DFT results

Compound	Symmetry	Case	Method	Remark	Result
Zr3CN	R3c	+1% biaxial strain in the (0001) plane	PET-OMat-S (machine-learned potential)	-	elastic strain energy 3.059 meV/atom; mean in-plane stress σ_∥ (positive = tensile) 3.256 GPa
ordered Zr0.5Ti0.5O2	Cmmm	uniaxially strained by +3% along [001], zero transverse strain	DFT-PBEsol	-	elastic strain energy 13.59 meV/atom; tension-positive uniaxial stress 12.68 GPa
alpha-Sn	Fd-3m	-1% biaxial strain in the (001) plane	GFN1-xTB (tight binding)	-	elastic strain energy 1.231 meV/atom; mean in-plane stress σ_∥ (positive = tensile) -0.594 GPa
α2-trititanium aluminide	-	+1.2% [0001]/[1-100] shear strain	DFT-r2SCAN	-	elastic strain energy 0.502 meV/atom; tangential stress 0.827 GPa
ordered GaTe0.5Se0.5	Fmmm	biaxially strained by -1% in the (001) plane	DFT-PBE	-	elastic strain energy 1.327 meV/atom; mean in-plane stress σ_∥ (positive = tensile) -0.695 GPa
ordered PtGe0.5Si0.5	P21/m	+1% biaxial strain parallel to (001), zero out-of-plane strain	CHGNet 0.3.0 (machine-learned potential)	doubtful: it relaxed to a cell whose proportions differ from the given one's by over 8%	elastic strain energy 2.596 meV/atom; mean in-plane stress σ_∥ (positive = tensile) 2.459 GPa
NbWIr6	P-6m2	+2% uniaxial strain along [0001]	CHGNet 0.3.0 (machine-learned potential)	-	elastic strain energy 2.748 meV/atom; tension-positive uniaxial stress 2.874 GPa
ordered ReW0.5Mo0.5O6	P4mm	biaxially strained by -0.8% in the (001) plane	CHGNet 0.3.0 (machine-learned potential)	-	elastic strain energy 2.847 meV/atom; mean in-plane stress σ_∥ (positive = tensile) -4.070 GPa
CuAlTi2O6	R3	+1.2% biaxial strain in the (0001) plane	rigid-ion Morse (force field)	-	elastic strain energy 3.777 meV/atom; mean in-plane stress σ_∥ (positive = tensile) 5.213 GPa
Hf2Zr5N7	R-3m	biaxially strained by -1.5% in the (0001) plane	SevenNet-0 (machine-learned potential)	-	elastic strain energy 5.796 meV/atom; mean in-plane stress σ_∥ (positive = tensile) -5.175 GPa
In5GaAlN7	R3m	biaxially strained by -1.2% in the (0001) plane	MACE-MPA-0 (machine-learned potential)	-	elastic strain energy 3.263 meV/atom; mean in-plane stress σ_∥ (positive = tensile) -2.996 GPa
RuIr	P-6m2	-3.6% biaxial strain parallel to (0001), zero out-of-plane strain	CHGNet 0.3.0 (machine-learned potential)	-	elastic strain energy 93.24 meV/atom; mean in-plane stress σ_∥ (positive = tensile) -31.29 GPa